| crystal | symmetry | theory | remark | alloy formation enthalpy from the F4̄3m parent compounds KNaSe and CsNaSe [meV per atom] |
|---|---|---|---|---|
| cesium potassium sodium selenide CsKNa₂Se₂ | P4̄m2 | r2SCAN+D3(BJ) | doubtful: the cell and its end members may not have kept one structure | 9.587 |